Calculated properties

formula, symmetry, system, method, remark, result
a Si dangling bond (backed by three Si) near the interface of HfSiO4 on Si(001), -, "0.6 Å into the Si from interface 1, the upper (001) face of Si against HfSiO4, total charge 0, reaction: Si• + HF → Si-F + H", HSE06, "one path at one site in one model; the released atom ends up bonded, not free; more than one step, with one saddle converged; not checked against measurements", energy of the transition state relative to the neutral dangling bond alone and HF in the gas 0.95 eV
AlN, P63mc, "wurtzite structure, in shear on (10-10) along [-12-10], other stresses relaxed", HSE06 on r2SCAN geometries, on a coarse k-mesh that may miss the band edges, band gap (at r2SCAN's highest stress) 4.89 eV
"Ru(0001), with a quarter layer of O in hcp hollows (2×2)", -, "C atom (bonded to H, O and C, and to Ru of the surface) of intact adsorbed butanal, coverage 0.99 per nm²", PBEsol ΔSCF on r2SCAN+rVV10 geometries, "its lab check passed, but had no case like this", "core-level C 1s binding energy (from the Fermi level, calibrated to one measured line) 284.69 eV"
reaction Sc(MeCp)* → Sc* + (MeCp)* on Al/Sc-terminated Al3Sc(111), -, -, RPBE//rev-vdW-DF2, this method puts whole depositions too far uphill, reaction energy (each species adsorbed separately) 1.69 eV
amorphous gallium-zinc oxide (5:1 Ga:Zn), -, interstitial H (charge -1; with two electrons trapped on metals), r2SCAN, "not checked against measurements; a learned potential made the glass; without the cell's charged background, about 0.2 eV higher per unit of positive charge; with the core hole its sign may differ; some sites may ionize in a larger cell; some sites include a lasting rearrangement of the glass; most sites are probably less stable than at charge +1", "initial-state O 1s binding-energy shift (averaged over the O other than a hydroxyl's within 4 Å of the defect, relative to the same atoms without it, mean over 8 sites) -0.08 eV; initial-state O 1s binding-energy shift (averaged over the O other than a hydroxyl's within 4 Å of the defect, relative to the same atoms without it, lowest of 8 sites) -0.33 eV; initial-state O 1s binding-energy shift (averaged over the O other than a hydroxyl's within 4 Å of the defect, relative to the same atoms without it, highest of 8 sites) 0.15 eV"
the aqueous cleavage of the Si-H bond of Si(BH3⁻)(SiH3)(OH)-H (a cluster model of silicon with boron) by HF2⁻, -, "3 further explicit waters, etchant at 1 mol/L, direct path with no adduct", ωB97M-V/C-PCM//B3LYP-D4, this method missed its lab check; the change with temperature is unreliable; continuum solvation is poor at so high a charge, "log10 of the Eyring rate per bond in s⁻¹ (80 °C, 1 mol/L of etchant) -3.9"
non-crystalline SiO2 with free OH at an areal density of 1.4 nm⁻², -, "etch step (*O)3Si(OH) + HF(g) → (*O)3SiF + H2O(g) (HF replacing OH), at the Si that starts bonded to O at 1.62, O at 1.63, O at 1.65 and O at 1.66 Å, whose 1.62 Å bond breaks, 1.45 nm² cell", transition-state theory on RPBE//r2SCAN+rVV10, "r2SCAN+rVV10 missed its lab check on barriers; one patch of a glass that a learned potential made; one site of one small amorphous model; the surface is metastable, as it has a lower form", "log10 of the rate of crossing the barrier in s⁻¹ (from the gas at 1 Torr, per free site, 25 °C) -12.3; log10 of the rate of crossing the barrier in s⁻¹ (from the gas at 1 Torr, per free site, 250 °C) -6.0; log10 of the rate of crossing the barrier in s⁻¹ (from the gas at 1 Torr, per free site, 600 °C) -2.6; log10 of the rate constant of crossing the barrier in s⁻¹ (from the adsorbed state, 25 °C) -4.9"
H-passivated diamond(111) with a single H on each top-layer C, -, "band of the C-H stretch of CH bonded to three C (mixed with the motion of the slab's own bonds; 16 modes per cell), 0.9 nm² cell", rev-vdW-DF2, -, harmonic wavenumber (intensity-weighted mean) 2862 cm-1
the gas-phase reaction Ga(NEt2) → GaH + EtN=CHMe, -, -, transition-state theory on r2SCAN-D4//PBE0-D3(BJ), not checked against measurements; the saddle lies below the separated products, log10 of the high-pressure rate constant in s⁻¹ (200 °C) 0.1; log10 of the high-pressure rate constant in s⁻¹ (300 °C) 2.8; log10 of the high-pressure rate constant in s⁻¹ (400 °C) 4.5
Ni(CO)4 adsorbed on Ni/Si-terminated NiSi(010) (axes b < a < c), -, -, rev-vdW-DF2, this method missed its lab check on binding energies, harmonic free energy of adsorption at 10 Pa (200 °C) -0.16 eV; harmonic free energy of adsorption at 10 Pa (300 °C) 0.13 eV; harmonic free energy of adsorption at 10 Pa (400 °C) 0.43 eV
Si dangling bond back-bonded to three N atoms near the interface of Si3N4 on the polar faces of GaN, -, "1.0 Å into the amorphous Si3N4 from interface 2, the N face, (000-1), of GaN against Si3N4, total charge 0, reaction: Si• + HF → Si-F + H", HSE06, "one path at one site in one model; the released atom ends up bonded, not free; not checked against measurements", energy of the initial state relative to the neutral dangling bond alone and HF in the gas -0.09 eV; energy of the transition state relative to the neutral dangling bond alone and HF in the gas 0.18 eV; reaction energy from separated reactants to separated products -0.65 eV
anatase cell of 8 TiO2 units with 4 Sc and 4 Sb occupying Ti positions, -, "lowest arrangement found, stress-free, space group I-4m2, the ideal anatase cell's axes a ≤ b", PBEsol on r2SCAN+rVV10 geometries, not checked against measurements, mean Born effective charge of O along a -2.22 e; mean Born effective charge of O along b -2.22 e; mean Born effective charge of O along c -2.03 e
a-Al2O3 (7.2 OH/nm²), -, "bis(cyclopentadienyl)dihydridomolybdenum adsorbed on a full inhibitor layer of aniline (bound by aniline + OH* → C6H6N* + H2O; 4.5 per nm²), 1.11 nm² cell", transition-state theory on r2SCAN+rVV10, not checked against measurements; one patch of a glass that a learned potential made; the slab has a lower form; with estimated vibrations, log10 of the rate constant of molecular desorption in s⁻¹ (150 °C) 12.4
antiparallel bilayer of GaS on H-MoTe2 sliding from AbA BaaB to AbA CbbC stacking, -, "sites lettered from the bottom, anions in capitals, strained to a common lattice", r2SCAN+rVV10, not checked against measurements, sliding barrier (out of AbA BaaB stacking) 20.34 meV per unit cell; sliding barrier per area (out of AbA BaaB stacking) 1.857 meV/Å²; sliding barrier (out of AbA CbbC stacking) 6.87 meV per unit cell
the gas-phase dissociation ReH2 → ReH + H, -, -, PBE0-D3(BJ)//ωB97X-D3(BJ), not checked against measurements; a ground state's spin is unsure, bond dissociation energy at 0 K 2.70 eV
the reaction CCCCHO* → CCCCO* + H* on Mo(110), -, -, RPBE//rev-vdW-DF2, not checked against measurements, reaction energy (each species adsorbed separately) 0.28 eV
magnesium monoxide, Fm-3m, "Ag replacing Mg, in its lowest form at each charge", r2SCAN, not checked against measurements, relaxation volume (charge 0) 8.0 Å³
CuAl, C2/m, "(201) surface, outer planes as cut: AlCu/Al/Cu2/Cu at depths of 0.0/0.1/0.7/0.8 Å, axes: 12.1 × 4.1 × 6.9 Å", r2SCAN+rVV10//rev-vdW-DF2, not checked against measurements, work function 4.4 eV
elementary step CH3CCHCCH2* → CH2CCHCCH2* + H* at the Al/Ni-terminated (110) surface of NiAl, -, -, harmonic transition-state theory on optB88-vdW//rev-vdW-DF2, the same calculation in rev-vdW-DF2 missed its lab check on barriers, "log10 of the forward rate constant in s⁻¹ (200 °C) 5.7; log10 of the forward rate constant in s⁻¹ (300 °C) 6.9; log10 of the forward rate constant in s⁻¹ (400 °C) 7.8; log10 of the backward rate constant in s⁻¹ (300 °C, per site at unit coverages) 8.1"
gas-phase dissociative ionization e⁻ + GeH2(NHMe2) → GeH2⁺ (as loosely held pieces) + HNMe2 + 2 e⁻, -, -, r2SCAN-D4//ωB97X-D3(BJ), not checked against measurements, thermochemical threshold energy at 0 K 10.22 eV
near-interface N dangling bond back-bonded to two Si for Si3N4 on Si(001), -, "3.0 Å into the amorphous Si3N4 from interface 1, total charge 0, reaction: N• + H2 → N-H + H", LC-ωPBE, "one path at one site in one model; the released atom ends up bonded, not free; an end point may not be fully relaxed; not checked against measurements", reaction energy from separated reactants to separated products -0.32 eV
isolated slab with 8 metal-atom layers built from bulk antipolar Pbca ZrO2 in the (100) orientation, -, "indexed on a 10.1 × 5.3 × 5.1 Å cell, bare", r2SCAN+rVV10, not checked against measurements, surface stress along the cell's 5.08 Å edge (positive if tensile) -2.30 N/m; surface stress perpendicular to the cell's 5.08 Å edge (positive if tensile) 0.74 N/m; magnitude of the shear surface stress along the cell's 5.08 Å edge 0.01 N/m
"dimer-reconstructed (100) face of Si0.5Ge0.5 with OH bound to each dimer's silicon atom and H to its germanium partner, alternating sides along the row", -, "etch step (*Ge)(*GeH)(*Si)Si(OH) + HCl(g) → (*Ge)(*GeH)(*Si)SiCl + H2O(g) (HCl replacing OH), at the Si that starts bonded to O at 1.66, Si at 2.36, Ge at 2.40 and Ge at 2.47 Å, whose 1.66 Å bond breaks, 1.22 nm² cell", transition-state theory on HSE06-D3(BJ)//r2SCAN+rVV10 with a CCSD(T) cluster correction, r2SCAN+rVV10 missed its lab check on barriers; one random arrangement of the alloy, "log10 of the rate of crossing the barrier in s⁻¹ (from the gas at 1 Torr, per free site, 25 °C) -9.0; log10 of the rate of crossing the barrier in s⁻¹ (from the gas at 1 Torr, per free site, 250 °C) -4.3; log10 of the rate of crossing the barrier in s⁻¹ (from the gas at 1 Torr, per free site, 600 °C) -1.7; log10 of the rate constant of crossing the barrier in s⁻¹ (from the adsorbed state, 25 °C) -5.2; log10 of the rate constant of crossing the barrier in s⁻¹ (from the adsorbed state, 250 °C) 2.2; log10 of the rate constant of crossing the barrier in s⁻¹ (from the adsorbed state, 600 °C) 6.1"
gas-phase dissociation SiCpCl⁻ (rearranged) → SiCl + Cp⁻, -, -, ωB97M-V//ωB97X-D3(BJ), not checked against measurements, dissociation energy at 0 K 1.84 eV
gas-phase reaction SbH2(OiPr) → SbH2 + OiPr, -, -, r2SCAN-D4//PBE0-D3(BJ), not checked against measurements, bond dissociation enthalpy at 298 K 253.1 kJ/mol
gas-phase reaction e + Mo(PF3)4 → PF3⁺ + Mo(PF3)3 + 2e, -, -, r2SCAN-D4//ωB97X-D3(BJ), not checked against measurements, thermochemical threshold energy at 0 K 12.59 eV
β-phase Ga2O3 (C2/m) doped on Ga sites to Nb/(Nb + Ga) = 2.5 at.% (9.5×10²⁰ Nb atoms/cm³), -, "periodic array of neutral dopants, site beside 6 O, at the undoped r2SCAN lattice, site symmetry m, no spin-orbit coupling", r2SCAN, "not checked against measurements; dopant states pin the Fermi level, so the carrier count is an estimate", mean energy of the lowest majority-spin Nb d level in the conduction band (above the valence band edge) 3.82 eV; bottom of the lowest majority-spin Nb d level in the conduction band (above the valence band edge) 3.81 eV; top of the lowest majority-spin Nb d level in the conduction band (above the valence band edge) 3.82 eV; filling of the lowest majority-spin Nb d level in the conduction band 23 %; share on Nb of the lowest majority-spin Nb d level in the conduction band 76 %
amorphous HfO2 with 6.7 OH per nm², -, "reaction O-H* + MoCl5 → O-MoCl4* + HCl at a full inhibitor layer of aniline (bound by aniline + OH* → C6H6N* + H2O; 4.2 per nm²), less one molecule per cell,, 1.19 nm² cell", r2SCAN+rVV10, one patch of a glass that a learned potential made, Bader charge of the reacting H atom at the transition state 0.55 e; Bader charge of the reacting Mo atom at the transition state 2.04 e; Bader charge of the reacting Cl atom at the transition state -0.65 e
amorphous InGaZnO4, -, "O atom (bonded to 3 Ga; 2.42 Å from the defect) at an O vacancy holding one H (charge -1; as H on metal; the missing O was bonded to 1 In, 2 Ga and 1 Zn; nearest metals Ga at 2.0 Å, Zn at 2.0 Å, Ga at 2.2 Å, In at 2.4 Å and Zn at 3.3 Å)", LAK on r2SCAN geometries, "such values missed their lab check; a learned potential made the glass; it may ionize in a larger cell; metals trap two of the electrons, and in HSE06 such forms are almost never as stable as charge +1", quadrupole coupling C_Q of ¹⁷O 4.80 MHz
the reaction Al(C2H5)3* + TiCl4* → Al(C2H5)3Cl* + TiCl3* on Al-terminated γ-TiAl(110), -, -, rev-vdW-DF2, -, Ti-Cl distance in the transition state (breaking bond) 3.93 Å; Al-Cl distance in the transition state (forming bond) 2.80 Å; magnitude of the transition state's imaginary frequency (rigid slab) 56 cm-1; net Bader charge on the adsorbate in the transition state -2.05 e; zero-point correction to the forward barrier 0.01 eV
porous OSG low-k dielectric (SiCOH) with Si:CH3 = 3:2 (represented by Si27C18O45H54), -, "one Cl2 molecule, at one cell's bottleneck, centred 2.77 Å from the nearest atom of the undisturbed glass, closest contact Cl to H 2.62 Å, at the transition state", r2SCAN+rVV10, "the glass is a bond-switching model; for the intact gas, which may also react with the glass; a lower path may be missing; the top is approximate, as no saddle converged", harmonic wavenumber of the guest with the glass held still (highest mode) 540 cm-1; harmonic wavenumber of the guest with the glass held still (2nd highest mode) 70 cm-1; harmonic wavenumber of the guest with the glass held still (3rd highest mode) 50 cm-1; harmonic wavenumber of the guest with the glass held still (4th highest mode) 50 cm-1; harmonic wavenumber of the guest with the glass held still (5th highest mode) 40 cm-1
gas-phase dissociation AlCl2(NMe2)⁻ → AlCl(NMe2) + Cl⁻, -, -, ωB97M-V//ωB97X-D3(BJ), not checked against measurements, dissociation energy at 0 K 2.20 eV